Relaxed structures from a DFT study of a Ga vacancy near the interface of pseudomorphic Al0.25Ga0.75N on GaN(0001)

They can include metastable forms and reference structures, such as a clean host or a free molecule. Learned potentials proposed many of the starting structures, and made any amorphous part.

A periodic cell (Al20Ga139N160, charge +2, net moment 1 μB), relaxed in r2SCAN:
319
Lattice="12.7344 0 0 0 11.0283 0 0 0 25.7721" pbc="T T T"
N 3.151 1.871 0.588
N 4.715 4.592 0.605
N 9.523 1.848 0.668
N 12.703 1.848 0.731
N 6.338 1.85 0.698
N 1.555 4.607 0.701
N 7.921 4.606 0.699
N 11.107 4.608 0.727
N 3.159 7.372 0.712
N 6.339 7.364 0.652
N 9.524 7.365 0.709
N 12.706 7.368 0.677
N 1.572 10.121 0.721
N 4.747 10.13 0.706
N 7.936 10.12 0.708
N 11.118 10.118 0.715
Ga 1.577 0.94 1.338
Ga 4.735 0.947 1.325
Ga 7.938 0.931 1.347
Ga 3.151 3.687 1.324
Ga 6.32 3.697 1.32
Ga 4.753 6.434 1.312
Ga 7.926 6.448 1.339
Ga 1.561 6.456 1.348
Ga 6.345 9.194 1.343
Ga 11.102 0.927 1.361
Ga 9.511 3.681 1.351
Ga 12.696 3.69 1.369
Ga 11.117 6.451 1.356
Ga 3.164 9.202 1.367
Ga 9.525 9.198 1.36
Ga 12.706 9.197 1.361
N 1.579 0.933 3.282
N 4.745 0.935 3.272
N 7.936 0.93 3.291
N 11.118 0.928 3.302
N 3.161 3.683 3.269
N 6.335 3.69 3.269
N 9.524 3.683 3.295
N 12.712 3.686 3.304
N 1.57 6.443 3.292
N 4.756 6.434 3.266
N 7.935 6.444 3.287
N 11.123 6.445 3.3
N 3.166 9.2 3.303
N 6.344 9.198 3.287
N 9.53 9.2 3.302
N 12.716 9.2 3.302
Ga 9.527 1.848 3.945
Ga 12.716 1.846 3.939
Ga 3.164 1.851 3.938
Ga 6.342 1.852 3.924
Ga 1.573 4.605 3.936
Ga 4.751 4.604 3.929
Ga 7.931 4.605 3.928
Ga 11.117 4.605 3.941
Ga 3.169 7.356 3.931
Ga 6.343 7.358 3.93
Ga 9.528 7.36 3.939
Ga 12.715 7.361 3.946
Ga 1.574 10.122 3.94
Ga 4.758 10.124 3.933
Ga 7.937 10.118 3.937
Ga 11.122 10.117 3.946
N 3.171 1.847 5.885
N 6.351 1.847 5.876
N 9.537 1.844 5.891
N 12.723 1.843 5.888
N 1.581 4.601 5.885
N 4.76 4.601 5.879
N 7.942 4.601 5.88
N 11.129 4.601 5.889
N 3.173 7.358 5.882
N 6.351 7.358 5.88
N 9.536 7.358 5.888
N 12.723 7.359 5.892
N 1.58 10.118 5.888
N 4.763 10.12 5.883
N 7.945 10.116 5.886
N 11.13 10.115 5.893
Ga 1.581 0.926 6.53
Ga 4.763 0.928 6.526
Ga 7.943 0.926 6.524
Ga 11.131 0.926 6.53
Ga 3.171 3.683 6.529
Ga 6.352 3.682 6.524
Ga 9.535 3.684 6.525
Ga 12.722 3.682 6.528
Ga 1.582 6.439 6.527
Ga 4.763 6.438 6.524
Ga 7.944 6.439 6.522
Ga 11.129 6.439 6.528
Ga 3.173 9.197 6.525
Ga 6.353 9.196 6.523
Ga 9.537 9.196 6.528
Ga 12.724 9.198 6.53
N 1.588 0.923 8.484
N 4.769 0.924 8.48
N 7.952 0.924 8.478
N 11.139 0.923 8.483
N 3.179 3.679 8.482
N 6.36 3.679 8.481
N 9.546 3.681 8.478
N 12.731 3.679 8.485
N 1.588 6.435 8.48
N 4.77 6.435 8.477
N 7.954 6.437 8.476
N 11.138 6.437 8.48
N 3.179 9.195 8.482
N 6.36 9.194 8.477
N 9.546 9.194 8.482
N 12.732 9.195 8.483
Ga 3.18 1.842 9.119
Ga 6.362 1.84 9.117
Ga 9.546 1.842 9.111
Ga 12.732 1.84 9.121
Ga 1.59 4.599 9.119
Ga 4.769 4.599 9.118
Ga 7.956 4.599 9.112
Ga 11.137 4.6 9.115
Ga 3.18 7.354 9.114
Ga 6.363 7.355 9.11
Ga 9.547 7.354 9.114
Ga 12.731 7.355 9.114
Ga 1.587 10.114 9.121
Ga 4.772 10.114 9.117
Ga 7.954 10.113 9.112
Ga 11.14 10.113 9.116
N 0.007 1.835 11.082
N 3.186 1.839 11.079
N 6.368 1.835 11.078
N 9.556 1.839 11.067
N 1.6 4.596 11.08
N 4.774 4.596 11.079
N 7.967 4.597 11.07
N 11.145 4.598 11.073
N 9.556 7.349 11.073
N 0.004 7.352 11.069
N 3.186 7.351 11.072
N 6.371 7.352 11.065
N 1.593 10.114 11.083
N 4.78 10.114 11.079
N 7.962 10.111 11.07
N 11.149 10.111 11.075
Ga 1.599 0.922 11.72
Ga 4.775 0.922 11.715
Ga 7.967 0.919 11.7
Ga 11.145 0.919 11.706
Ga 0.003 3.678 11.696
Ga 3.188 3.673 11.717
Ga 6.374 3.678 11.69
Ga 9.557 3.676 11.705
Ga 1.594 6.436 11.706
Ga 4.781 6.438 11.703
Ga 7.963 6.435 11.702
Ga 11.149 6.434 11.71
Ga 0.002 9.186 11.708
Ga 3.187 9.188 11.695
Ga 6.374 9.188 11.7
Ga 9.556 9.189 11.694
N 6.384 3.677 13.642
N 9.564 9.187 13.647
N 1.637 0.938 13.703
N 4.75 0.937 13.695
N 8.006 0.934 13.666
N 11.124 0.932 13.674
N 3.195 3.634 13.696
N 9.567 3.639 13.671
N 0.01 3.676 13.651
N 1.571 6.449 13.673
N 7.942 6.45 13.666
N 11.187 6.447 13.678
N 4.816 6.455 13.669
N 0.009 9.147 13.677
N 3.192 9.182 13.651
N 6.381 9.152 13.666
Ga 0.002 1.843 14.277
Al 3.196 1.838 14.299
Ga 6.391 1.841 14.262
Al 9.565 1.837 14.264
Ga 1.596 4.598 14.275
Ga 4.798 4.601 14.266
Ga 7.978 4.596 14.274
Ga 11.156 4.594 14.288
Al 0.013 7.345 14.278
Ga 3.192 7.344 14.285
Al 6.383 7.35 14.262
Ga 9.564 7.349 14.28
Ga 1.6 10.095 14.273
Ga 4.789 10.094 14.265
Ga 7.974 10.106 14.273
Ga 11.153 10.104 14.28
N 9.572 1.837 16.164
N 6.402 1.873 16.228
N 1.573 4.58 16.245
N 4.841 4.588 16.228
N 7.956 4.575 16.235
N 0.024 7.337 16.186
N 6.392 7.348 16.159
N 9.573 7.382 16.244
N 1.633 10.072 16.246
N 4.763 10.067 16.235
N 8.011 10.088 16.238
N 11.132 10.084 16.248
N 3.203 1.837 16.263
N 0.004 1.88 16.253
N 11.203 4.571 16.258
N 3.192 7.376 16.253
Ga 1.559 0.887 16.788
Ga 4.849 0.883 16.774
Ga 7.997 0.916 16.829
Ga 11.142 0.913 16.837
Ga 3.214 3.743 16.798
Al 6.398 3.68 16.826
Ga 9.573 3.668 16.839
Ga 4.808 6.445 16.842
Ga 7.976 6.43 16.838
Ga 11.164 6.43 16.849
Ga 0.008 9.162 16.847
Al 3.199 9.174 16.836
Ga 6.399 9.169 16.831
Al 9.569 9.181 16.834
Al 0.026 3.682 16.863
Ga 1.603 6.423 16.873
N 6.403 3.669 18.71
N 3.198 9.184 18.738
N 9.571 9.183 18.732
N 1.63 0.926 18.811
N 4.789 0.918 18.789
N 8.019 0.934 18.793
N 11.132 0.925 18.804
N 9.588 3.635 18.801
N 0.061 3.678 18.783
N 3.236 3.654 18.796
N 7.949 6.448 18.799
N 11.202 6.446 18.814
N 4.83 6.463 18.787
N 0.027 9.129 18.819
N 6.39 9.154 18.794
Al 3.216 1.839 18.856
N 1.593 6.394 18.866
Ga 0 1.843 19.395
Al 9.573 1.839 19.39
Ga 6.409 1.859 19.368
Ga 7.981 4.589 19.402
Ga 11.176 4.592 19.412
Al 0.031 7.32 19.423
Ga 3.215 7.342 19.413
Al 6.39 7.349 19.396
Ga 9.57 7.35 19.405
Ga 1.616 10.087 19.393
Ga 4.794 10.085 19.377
Ga 7.988 10.104 19.394
Ga 11.154 10.088 19.399
Ga 1.674 4.532 19.491
Ga 4.844 4.607 19.462
N 9.568 1.848 21.284
N 6.396 1.892 21.333
N 4.957 4.664 21.321
N 0.051 7.302 21.317
N 6.398 7.39 21.282
N 4.744 10.112 21.348
N 12.706 1.873 21.36
N 7.983 4.572 21.359
N 11.222 4.575 21.372
N 3.199 7.412 21.371
N 9.574 7.386 21.365
N 1.641 10.115 21.362
N 8.011 10.107 21.359
N 11.127 10.072 21.365
N 1.698 4.434 21.614
Al 6.369 3.723 21.94
Ga 4.808 6.421 21.933
Ga 8.016 0.929 21.967
Ga 11.09 0.895 21.979
Al 12.704 3.642 22.038
Ga 9.573 3.68 21.976
Ga 1.659 6.433 22.037
Ga 7.96 6.432 21.955
Ga 11.158 6.43 21.986
Ga 12.725 9.134 21.98
Al 3.194 9.197 21.985
Ga 6.414 9.165 21.97
Al 9.556 9.178 21.971
Ga 1.339 0.816 22.078
Ga 5.063 0.799 22.055
N 2.614 3.474 22.253
N 2.942 3.66 23.649
N 6.334 3.683 23.836
N 1.571 0.929 23.936
N 11.077 0.942 23.926
N 4.703 0.973 23.892
N 7.966 0.953 23.916
N 9.516 3.642 23.927
N 12.66 3.675 23.902
N 4.784 6.488 23.899
N 7.902 6.466 23.913
N 11.156 6.462 23.936
N 3.164 9.21 23.865
N 6.345 9.176 23.918
N 9.531 9.2 23.86
N 12.714 9.161 23.926
N 1.53 6.493 23.961
Ga 4.74 4.628 24.398
Al 3.122 1.856 24.47
Ga 6.364 1.884 24.545
Ga 7.922 4.612 24.526
Ga 3.174 7.372 24.549
Al 6.349 7.365 24.532
Ga 9.524 7.366 24.537
Ga 7.948 10.119 24.54
Ga 11.111 10.111 24.547
Al 9.521 1.851 24.552
Ga 12.668 1.86 24.584
Ga 1.472 4.65 24.551
Ga 11.084 4.611 24.562
Al 12.697 7.372 24.564
Ga 1.574 10.081 24.569
Ga 4.746 10.102 24.552

A periodic cell (Al20Ga139N160, charge +2, net moment 1 μB), relaxed in r2SCAN:
319
Lattice="12.7344 0 0 0 11.0283 0 0 0 25.7721" pbc="T T T"
N 3.151 1.872 0.588
N 4.715 4.592 0.605
N 9.523 1.848 0.668
N 12.703 1.849 0.731
N 6.338 1.85 0.698
N 1.555 4.607 0.701
N 7.921 4.606 0.699
N 11.107 4.608 0.727
N 3.159 7.372 0.712
N 6.339 7.365 0.652
N 9.524 7.366 0.71
N 12.706 7.368 0.677
N 1.572 10.121 0.721
N 4.747 10.13 0.706
N 7.936 10.12 0.708
N 11.118 10.119 0.715
Ga 1.577 0.941 1.338
Ga 4.735 0.947 1.325
Ga 7.938 0.931 1.348
Ga 3.151 3.688 1.324
Ga 6.32 3.697 1.32
Ga 4.753 6.435 1.312
Ga 7.926 6.448 1.339
Ga 1.561 6.456 1.348
Ga 6.345 9.194 1.343
Ga 11.102 0.927 1.361
Ga 9.511 3.681 1.351
Ga 12.696 3.691 1.369
Ga 11.117 6.451 1.356
Ga 3.164 9.202 1.368
Ga 9.525 9.199 1.36
Ga 12.706 9.197 1.361
N 1.579 0.934 3.282
N 4.745 0.935 3.272
N 7.936 0.931 3.291
N 11.118 0.929 3.302
N 3.161 3.683 3.269
N 6.335 3.69 3.269
N 9.524 3.683 3.296
N 12.712 3.687 3.304
N 1.57 6.443 3.292
N 4.756 6.435 3.266
N 7.935 6.444 3.287
N 11.123 6.446 3.3
N 3.166 9.2 3.303
N 6.344 9.198 3.288
N 9.53 9.201 3.302
N 12.716 9.2 3.302
Ga 9.527 1.848 3.945
Ga 12.716 1.846 3.939
Ga 3.164 1.852 3.938
Ga 6.342 1.852 3.924
Ga 1.573 4.605 3.936
Ga 4.751 4.604 3.929
Ga 7.931 4.605 3.928
Ga 11.117 4.606 3.941
Ga 3.169 7.356 3.931
Ga 6.343 7.358 3.93
Ga 9.528 7.361 3.939
Ga 12.715 7.362 3.946
Ga 1.574 10.122 3.94
Ga 4.758 10.124 3.933
Ga 7.937 10.119 3.937
Ga 11.122 10.118 3.946
N 3.171 1.847 5.885
N 6.351 1.847 5.876
N 9.537 1.844 5.891
N 12.723 1.844 5.888
N 1.581 4.601 5.885
N 4.76 4.601 5.879
N 7.942 4.601 5.88
N 11.129 4.601 5.89
N 3.173 7.359 5.882
N 6.351 7.359 5.88
N 9.537 7.358 5.888
N 12.723 7.359 5.893
N 1.58 10.119 5.888
N 4.763 10.12 5.883
N 7.945 10.117 5.886
N 11.13 10.116 5.893
Ga 1.581 0.927 6.531
Ga 4.763 0.928 6.526
Ga 7.943 0.927 6.525
Ga 11.131 0.926 6.53
Ga 3.171 3.683 6.529
Ga 6.352 3.683 6.524
Ga 9.535 3.684 6.525
Ga 12.723 3.682 6.528
Ga 1.582 6.439 6.527
Ga 4.763 6.438 6.524
Ga 7.944 6.439 6.522
Ga 11.13 6.44 6.528
Ga 3.173 9.198 6.525
Ga 6.353 9.197 6.523
Ga 9.537 9.196 6.528
Ga 12.724 9.198 6.53
N 1.588 0.924 8.484
N 4.769 0.924 8.48
N 7.952 0.924 8.478
N 11.14 0.924 8.483
N 3.179 3.679 8.482
N 6.36 3.68 8.481
N 9.546 3.681 8.478
N 12.731 3.679 8.485
N 1.588 6.436 8.48
N 4.77 6.435 8.477
N 7.954 6.437 8.476
N 11.138 6.437 8.48
N 3.179 9.195 8.482
N 6.36 9.195 8.477
N 9.546 9.194 8.483
N 12.732 9.195 8.483
Ga 3.18 1.842 9.119
Ga 6.362 1.84 9.117
Ga 9.546 1.843 9.111
Ga 12.732 1.84 9.121
Ga 1.59 4.599 9.119
Ga 4.769 4.599 9.118
Ga 7.956 4.6 9.112
Ga 11.137 4.6 9.115
Ga 3.18 7.354 9.114
Ga 6.363 7.355 9.11
Ga 9.547 7.354 9.114
Ga 12.731 7.355 9.114
Ga 1.587 10.115 9.121
Ga 4.772 10.115 9.117
Ga 7.954 10.113 9.112
Ga 11.14 10.113 9.117
N 0.007 1.836 11.082
N 3.186 1.839 11.079
N 6.368 1.835 11.078
N 9.556 1.84 11.067
N 1.6 4.596 11.08
N 4.774 4.597 11.079
N 7.967 4.597 11.07
N 11.145 4.598 11.073
N 9.556 7.35 11.073
N 0.004 7.352 11.07
N 3.186 7.351 11.072
N 6.371 7.353 11.065
N 1.593 10.115 11.083
N 4.78 10.114 11.079
N 7.962 10.111 11.07
N 11.149 10.111 11.075
Ga 1.599 0.922 11.72
Ga 4.775 0.922 11.715
Ga 7.967 0.919 11.7
Ga 11.145 0.919 11.706
Ga 0.003 3.678 11.696
Ga 3.188 3.673 11.717
Ga 6.374 3.679 11.69
Ga 9.557 3.676 11.705
Ga 1.594 6.436 11.706
Ga 4.781 6.438 11.703
Ga 7.963 6.435 11.703
Ga 11.149 6.434 11.71
Ga 0.002 9.186 11.708
Ga 3.187 9.189 11.695
Ga 6.374 9.188 11.7
Ga 9.556 9.189 11.694
N 6.384 3.677 13.642
N 9.564 9.187 13.647
N 1.637 0.938 13.703
N 4.75 0.937 13.695
N 8.006 0.934 13.666
N 11.124 0.933 13.674
N 3.195 3.635 13.696
N 9.568 3.639 13.671
N 0.01 3.676 13.651
N 1.571 6.449 13.673
N 11.188 6.448 13.678
N 4.816 6.455 13.669
N 7.942 6.45 13.666
N 0.009 9.147 13.677
N 3.192 9.183 13.651
N 6.381 9.153 13.666
Ga 0.002 1.844 14.277
Al 3.196 1.838 14.299
Ga 6.391 1.841 14.262
Al 9.565 1.838 14.264
Ga 1.596 4.599 14.275
Ga 4.798 4.601 14.266
Ga 7.978 4.597 14.274
Ga 11.156 4.594 14.288
Al 0.013 7.345 14.278
Ga 3.192 7.344 14.285
Al 6.383 7.35 14.262
Ga 9.564 7.349 14.28
Ga 1.6 10.096 14.273
Ga 4.789 10.094 14.265
Ga 7.974 10.106 14.273
Ga 11.153 10.104 14.28
N 9.572 1.837 16.164
N 6.402 1.874 16.228
N 1.573 4.58 16.245
N 4.841 4.588 16.228
N 7.956 4.575 16.235
N 0.024 7.337 16.186
N 6.392 7.348 16.16
N 9.573 7.382 16.244
N 1.633 10.072 16.246
N 4.763 10.067 16.235
N 8.011 10.088 16.238
N 11.132 10.084 16.248
N 3.203 1.837 16.263
N 0.004 1.881 16.253
N 11.203 4.571 16.258
N 3.192 7.376 16.253
Ga 1.559 0.887 16.788
Ga 4.849 0.883 16.774
Ga 7.997 0.916 16.829
Ga 11.142 0.913 16.837
Ga 3.214 3.743 16.798
Al 6.398 3.681 16.827
Ga 9.573 3.669 16.84
Ga 4.808 6.446 16.842
Ga 7.976 6.431 16.838
Ga 11.164 6.43 16.849
Ga 0.008 9.163 16.847
Al 3.199 9.174 16.836
Ga 6.399 9.169 16.831
Al 9.569 9.181 16.834
Al 0.026 3.682 16.863
Ga 1.603 6.423 16.873
N 6.403 3.67 18.71
N 3.198 9.184 18.738
N 9.571 9.183 18.732
N 1.63 0.926 18.811
N 4.789 0.918 18.789
N 8.019 0.934 18.793
N 11.132 0.925 18.804
N 9.588 3.635 18.801
N 0.061 3.678 18.783
N 3.236 3.655 18.797
N 7.949 6.448 18.799
N 11.202 6.446 18.814
N 4.83 6.463 18.787
N 0.027 9.129 18.819
N 6.39 9.154 18.794
Al 3.216 1.839 18.856
N 1.593 6.394 18.866
Ga 0 1.843 19.395
Al 9.573 1.839 19.39
Ga 6.409 1.859 19.368
Ga 7.981 4.59 19.402
Ga 11.176 4.592 19.412
Al 0.031 7.32 19.423
Ga 3.215 7.343 19.413
Al 6.39 7.349 19.397
Ga 9.57 7.35 19.405
Ga 1.616 10.087 19.393
Ga 4.794 10.085 19.377
Ga 7.988 10.104 19.394
Ga 11.154 10.088 19.399
Ga 1.674 4.532 19.491
Ga 4.844 4.607 19.462
N 9.568 1.848 21.284
N 6.396 1.892 21.333
N 4.957 4.665 21.321
N 0.051 7.302 21.317
N 6.398 7.391 21.282
N 4.744 10.112 21.348
N 12.706 1.873 21.36
N 7.983 4.572 21.359
N 11.222 4.575 21.372
N 3.199 7.412 21.371
N 9.574 7.386 21.365
N 1.641 10.116 21.362
N 8.011 10.107 21.359
N 11.127 10.072 21.365
N 1.698 4.434 21.614
Al 6.369 3.723 21.94
Ga 4.808 6.421 21.933
Ga 8.016 0.929 21.967
Ga 11.09 0.895 21.979
Al 12.704 3.643 22.038
Ga 9.573 3.68 21.976
Ga 1.659 6.434 22.037
Ga 7.96 6.432 21.955
Ga 11.159 6.431 21.986
Ga 12.725 9.135 21.98
Al 3.194 9.198 21.985
Ga 6.414 9.166 21.97
Al 9.556 9.178 21.971
Ga 1.34 0.816 22.078
Ga 5.063 0.799 22.055
N 2.614 3.474 22.253
N 2.942 3.66 23.649
N 6.334 3.683 23.837
N 1.572 0.929 23.936
N 11.077 0.942 23.926
N 4.703 0.973 23.892
N 7.966 0.953 23.916
N 9.516 3.643 23.928
N 12.66 3.676 23.902
N 4.784 6.488 23.899
N 7.902 6.467 23.913
N 11.156 6.462 23.936
N 3.164 9.21 23.865
N 6.345 9.177 23.918
N 9.531 9.2 23.86
N 12.714 9.161 23.926
N 1.53 6.493 23.961
Ga 4.741 4.628 24.398
Al 3.122 1.856 24.47
Ga 6.364 1.885 24.545
Ga 7.923 4.612 24.526
Ga 3.174 7.372 24.549
Al 6.349 7.365 24.532
Ga 9.524 7.367 24.537
Ga 7.948 10.119 24.54
Ga 11.111 10.111 24.547
Al 9.521 1.852 24.552
Ga 12.668 1.861 24.584
Ga 11.084 4.612 24.562
Ga 1.472 4.65 24.551
Al 12.697 7.372 24.564
Ga 1.574 10.081 24.569
Ga 4.746 10.102 24.552

A periodic cell (Al20Ga139N160, charge +3), relaxed in r2SCAN:
319
Lattice="12.7344 0 0 0 11.0283 0 0 0 25.7721" pbc="T T T"
N 3.161 1.885 0.559
N 6.349 1.857 0.703
N 9.533 1.853 0.666
N 12.713 1.853 0.72
N 1.573 4.611 0.674
N 4.757 4.614 0.679
N 7.938 4.611 0.703
N 11.121 4.613 0.722
N 3.17 7.377 0.718
N 6.35 7.375 0.655
N 9.533 7.37 0.709
N 12.715 7.371 0.675
N 1.579 10.126 0.716
N 4.754 10.137 0.703
N 7.946 10.126 0.706
N 11.126 10.123 0.712
Ga 1.583 0.946 1.335
Ga 4.745 0.953 1.329
Ga 3.157 3.688 1.323
Ga 7.953 0.932 1.356
Ga 11.111 0.93 1.363
Ga 6.367 3.683 1.371
Ga 9.532 3.682 1.362
Ga 12.708 3.693 1.367
Ga 1.568 6.462 1.354
Ga 4.766 6.479 1.363
Ga 7.94 6.457 1.352
Ga 11.126 6.456 1.362
Ga 3.169 9.213 1.375
Ga 6.356 9.209 1.353
Ga 9.534 9.204 1.365
Ga 12.713 9.202 1.365
N 1.589 0.94 3.274
N 4.753 0.941 3.269
N 7.945 0.935 3.294
N 11.128 0.933 3.299
N 3.172 3.689 3.26
N 6.352 3.692 3.296
N 9.536 3.687 3.299
N 12.725 3.692 3.297
N 1.579 6.446 3.29
N 4.766 6.446 3.292
N 7.943 6.449 3.292
N 11.132 6.449 3.3
N 3.173 9.206 3.304
N 6.352 9.205 3.291
N 9.538 9.205 3.303
N 12.724 9.204 3.301
Ga 6.351 1.849 3.941
Ga 3.171 1.857 3.943
Ga 12.725 1.851 3.941
Ga 1.583 4.609 3.941
Ga 4.76 4.608 3.942
Ga 7.948 4.612 3.948
Ga 11.13 4.61 3.947
Ga 3.171 7.366 3.947
Ga 6.358 7.368 3.949
Ga 9.538 7.366 3.947
Ga 1.581 10.129 3.944
Ga 4.764 10.13 3.941
Ga 7.947 10.123 3.946
Ga 9.537 1.851 3.953
Ga 12.723 7.366 3.951
Ga 11.13 10.122 3.951
N 6.357 1.847 5.884
N 9.543 1.847 5.894
N 12.73 1.847 5.885
N 3.176 1.851 5.884
N 1.588 4.604 5.884
N 4.765 4.604 5.883
N 7.95 4.605 5.89
N 11.137 4.604 5.89
N 3.177 7.363 5.889
N 6.359 7.363 5.891
N 9.543 7.361 5.891
N 12.73 7.362 5.893
N 1.586 10.123 5.888
N 4.768 10.124 5.885
N 7.951 10.119 5.89
N 11.136 10.119 5.894
Ga 1.586 0.93 6.535
Ga 4.767 0.93 6.534
Ga 7.95 0.928 6.533
Ga 11.138 0.928 6.534
Ga 3.177 3.686 6.536
Ga 6.359 3.685 6.533
Ga 9.544 3.686 6.533
Ga 12.729 3.684 6.534
Ga 1.586 6.441 6.534
Ga 4.768 6.442 6.533
Ga 7.952 6.443 6.534
Ga 11.136 6.442 6.533
Ga 3.177 9.203 6.533
Ga 6.359 9.202 6.533
Ga 9.544 9.199 6.535
Ga 12.73 9.201 6.535
N 1.591 0.925 8.485
N 4.771 0.925 8.484
N 7.955 0.925 8.483
N 11.143 0.925 8.484
N 0 3.68 8.486
N 3.182 3.68 8.485
N 6.363 3.681 8.485
N 9.55 3.682 8.482
N 1.59 6.436 8.483
N 4.772 6.436 8.482
N 7.957 6.439 8.482
N 11.141 6.438 8.482
N 0.001 9.196 8.485
N 3.181 9.197 8.486
N 6.363 9.197 8.482
N 9.549 9.195 8.485
Ga 0.001 1.841 9.124
Ga 3.182 1.843 9.124
Ga 6.364 1.841 9.122
Ga 9.55 1.843 9.115
Ga 1.593 4.599 9.124
Ga 4.771 4.6 9.123
Ga 7.959 4.601 9.117
Ga 11.141 4.601 9.119
Ga -0.001 7.356 9.117
Ga 3.182 7.356 9.117
Ga 6.365 7.357 9.115
Ga 9.55 7.355 9.119
Ga 1.589 10.116 9.125
Ga 4.774 10.116 9.123
Ga 7.957 10.114 9.117
Ga 11.143 10.114 9.119
N 0.007 1.834 11.085
N 3.186 1.838 11.083
N 6.367 1.834 11.082
N 9.556 1.839 11.069
N 1.6 4.595 11.084
N 4.773 4.596 11.082
N 7.966 4.596 11.073
N 11.145 4.597 11.075
N 9.556 7.349 11.075
N 0.004 7.352 11.071
N 3.186 7.35 11.074
N 6.37 7.352 11.068
N 1.592 10.114 11.086
N 4.78 10.114 11.083
N 7.961 10.11 11.073
N 11.149 10.11 11.076
Ga 1.599 0.922 11.722
Ga 4.774 0.921 11.719
Ga 7.967 0.918 11.702
Ga 11.144 0.918 11.706
Ga 0.002 3.677 11.697
Ga 3.187 3.671 11.72
Ga 6.374 3.678 11.691
Ga 9.556 3.675 11.706
Ga 1.594 6.435 11.706
Ga 4.78 6.437 11.704
Ga 7.962 6.434 11.704
Ga 11.148 6.433 11.71
Ga 0.001 9.186 11.708
Ga 3.186 9.188 11.696
Ga 6.373 9.188 11.702
Ga 9.555 9.189 11.694
N 6.38 3.675 13.644
N 9.56 9.185 13.648
N 1.635 0.935 13.708
N 4.747 0.934 13.702
N 8.002 0.931 13.667
N 11.12 0.93 13.674
N 3.192 3.631 13.702
N 9.563 3.637 13.672
N 0.006 3.673 13.652
N 1.568 6.447 13.674
N 7.938 6.448 13.668
N 11.183 6.445 13.678
N 4.813 6.452 13.67
N 0.005 9.145 13.677
N 6.378 9.15 13.668
N 3.189 9.18 13.652
Al 3.193 1.835 14.303
Ga 6.389 1.839 14.259
Al 9.561 1.835 14.261
Ga 12.731 1.84 14.271
Ga 1.591 4.597 14.271
Ga 4.796 4.6 14.262
Ga 7.974 4.594 14.272
Ga 11.15 4.592 14.283
Al 0.009 7.343 14.273
Ga 3.189 7.341 14.281
Al 6.38 7.347 14.261
Ga 9.56 7.347 14.276
Ga 1.597 10.091 14.269
Ga 4.786 10.09 14.263
Ga 7.97 10.104 14.271
Ga 11.149 10.102 14.276
N 9.565 1.834 16.164
N 6.397 1.871 16.229
N 1.564 4.577 16.244
N 4.836 4.585 16.227
N 7.948 4.572 16.236
N 0.016 7.333 16.183
N 6.386 7.343 16.161
N 9.565 7.379 16.243
N 1.627 10.064 16.245
N 4.759 10.061 16.236
N 8.004 10.084 16.238
N 11.125 10.08 16.246
N 3.197 1.831 16.282
N 12.73 1.875 16.25
N 11.193 4.567 16.256
N 3.187 7.37 16.254
Ga 1.545 0.876 16.778
Ga 4.852 0.874 16.768
Ga 7.991 0.912 16.824
Ga 11.133 0.908 16.829
Al 0.015 3.676 16.849
Ga 3.208 3.746 16.785
Al 6.391 3.677 16.824
Ga 9.564 3.665 16.831
Ga 4.803 6.441 16.838
Ga 7.969 6.427 16.832
Ga 11.155 6.427 16.839
Al 3.194 9.168 16.83
Ga 6.394 9.163 16.827
Al 9.561 9.178 16.828
Ga 12.733 9.158 16.837
Ga 1.596 6.423 16.86
N 6.39 3.666 18.713
N 3.192 9.174 18.736
N 9.562 9.179 18.73
N 1.619 0.916 18.807
N 4.784 0.911 18.788
N 8.01 0.93 18.792
N 11.123 0.921 18.801
Al 3.207 1.83 18.808
N 3.225 3.649 18.787
N 9.575 3.631 18.799
N 0.043 3.67 18.774
N 7.94 6.443 18.799
N 11.191 6.442 18.808
N 4.823 6.452 18.791
N 0.016 9.123 18.813
N 6.383 9.146 18.796
N 1.583 6.392 18.862
Al 9.564 1.834 19.38
Ga 12.727 1.834 19.378
Ga 6.4 1.854 19.361
Ga 1.655 4.528 19.441
Ga 7.97 4.586 19.394
Ga 11.16 4.589 19.392
Al 0.017 7.316 19.408
Ga 3.208 7.334 19.403
Al 6.382 7.342 19.392
Ga 9.56 7.347 19.395
Ga 1.607 10.076 19.376
Ga 4.786 10.079 19.366
Ga 7.98 10.1 19.385
Ga 11.145 10.084 19.387
Ga 4.827 4.595 19.454
N 9.56 1.846 21.279
N 6.392 1.891 21.335
N 4.912 4.633 21.327
N 0.031 7.297 21.308
N 6.383 7.375 21.286
N 4.737 10.098 21.343
N 12.705 1.867 21.355
N 7.962 4.57 21.36
N 11.2 4.575 21.359
N 3.192 7.393 21.374
N 9.562 7.384 21.362
N 1.629 10.081 21.351
N 8.003 10.103 21.356
N 11.118 10.07 21.358
N 1.679 4.439 21.575
Al 6.352 3.719 21.933
Ga 4.799 6.399 21.927
Ga 5.07 0.782 22.038
Ga 8.011 0.925 21.961
Ga 11.076 0.889 21.971
Al 12.654 3.632 22.022
Ga 9.554 3.676 21.962
Ga 7.955 6.431 21.951
Ga 11.142 6.428 21.978
Ga 1.632 6.462 22.029
Ga 12.705 9.123 21.971
Al 3.191 9.185 21.979
Ga 6.409 9.158 21.959
Al 9.548 9.177 21.965
Ga 1.296 0.756 22.063
N 2.556 3.512 22.203
N 2.726 3.561 23.472
N 6.36 3.683 23.844
N 1.57 0.914 23.915
N 11.08 0.943 23.919
N 4.718 0.973 23.878
N 7.972 0.96 23.913
N 9.53 3.639 23.918
N 12.649 3.677 23.886
N 4.802 6.505 23.909
N 7.907 6.47 23.916
N 11.158 6.464 23.93
N 3.171 9.206 23.862
N 6.353 9.193 23.911
N 9.533 9.204 23.856
N 12.711 9.162 23.919
N 1.534 6.512 23.953
Al 3.131 1.8 24.449
Ga 7.98 4.62 24.535
Ga 1.432 4.688 24.538
Al 6.38 7.408 24.539
Ga 9.533 7.376 24.539
Ga 7.959 10.129 24.54
Ga 11.112 10.113 24.547
Ga 6.375 1.875 24.555
Al 9.528 1.851 24.553
Ga 12.667 1.856 24.578
Ga 11.083 4.619 24.563
Ga 5.026 4.772 24.59
Ga 3.176 7.381 24.562
Al 12.691 7.382 24.566
Ga 1.573 10.068 24.567
Ga 4.752 10.1 24.553
